Crystal & Symmetry & Functional & Result \\
\hline
Al1 In1 P2 & I$\bar{4}$2d, No. 122 & DFT (r2SCAN) & second-order elastic constant C$_{11}$ 117 GPa; second-order elastic constant C$_{12}$ 60.3 GPa; second-order elastic constant C$_{13}$ 60.8 GPa; second-order elastic constant C$_{33}$ 117 GPa; second-order elastic constant C$_{44}$ 55.8 GPa; second-order elastic constant C$_{66}$ 55.6 GPa \\
Al3 N4 Y1 & Cm, No. 8 & DFT (r2SCAN) & second-order elastic constant C$_{46}$ -4.2 GPa \\
Fe1 Mn1 O8 P2 & Pmc2$_{1}$, No. 26 & r²SCAN+U and HSE06 & second-order elastic constant C$_{44}$ 50.9 GPa; second-order elastic constant C$_{55}$ 48.5 GPa; second-order elastic constant C$_{66}$ 22.3 GPa \\
Cu1 Ga1 Se4 Sn1 & I$\bar{4}$, No. 82 & r²SCAN+rVV10 and r²SCAN & second-order elastic constant C$_{16}$ -0.4 GPa \\
half-Heusler TbNiSb & F$\bar{4}$3m, No. 216 & DFT (r2SCAN) & second-order elastic constant C$_{11}$ 210 GPa; second-order elastic constant C$_{12}$ 44.7 GPa; second-order elastic constant C$_{44}$ 50.7 GPa \\
Ba1 Ir1 O6 Pd1 & P312, No. 149 & r²SCAN and HSE06 & second-order elastic constant C$_{11}$ 176 GPa; second-order elastic constant C$_{12}$ 95.6 GPa; second-order elastic constant C$_{13}$ 64.3 GPa; second-order elastic constant C$_{33}$ 114 GPa; second-order elastic constant C$_{44}$ 34.3 GPa; second-order elastic constant C$_{15}$ -13.2 GPa \\
melilite-type Ba$_{2}$FeGe$_{2}$O$_{7}$ & - & r²SCAN+U and HSE06 & second-order elastic constant C$_{11}$ 128 GPa; second-order elastic constant C$_{12}$ 69.3 GPa; second-order elastic constant C$_{13}$ 55.6 GPa; second-order elastic constant C$_{33}$ 113 GPa; second-order elastic constant C$_{44}$ 30.9 GPa; second-order elastic constant C$_{66}$ 39.0 GPa \\
Al1 B1 S4 Zn1 & I$\bar{4}$, No. 82 & DFT (r2SCAN) & second-order elastic constant C$_{16}$ -0.8 GPa \\
Pd1 S1 Se1 & P2$_{1}$2$_{1}$2$_{1}$, No. 19 & r²SCAN+rVV10 and r²SCAN & second-order elastic constant C$_{11}$ 168 GPa; second-order elastic constant C$_{12}$ 28.8 GPa; second-order elastic constant C$_{13}$ 31.0 GPa; second-order elastic constant C$_{22}$ 210 GPa; second-order elastic constant C$_{23}$ 23.6 GPa; second-order elastic constant C$_{33}$ 34.5 GPa \\
Mo2 O7 Zn1 & P2$_{1}$, No. 4 & DFT (r2SCAN) & second-order elastic constant C$_{46}$ -0.8 GPa \\
huntite-type neodymium iron borate & - & r²SCAN+U and HSE06 & second-order elastic constant C$_{11}$ 328 GPa; second-order elastic constant C$_{12}$ 191 GPa; second-order elastic constant C$_{13}$ 112 GPa; second-order elastic constant C$_{33}$ 206 GPa; second-order elastic constant C$_{44}$ 50.9 GPa; second-order elastic constant C$_{14}$ 28.1 GPa \\
Al1 Cd1 Cu1 S3 & Cm, No. 8 & DFT (r2SCAN) & second-order elastic constant C$_{46}$ -7.3 GPa \\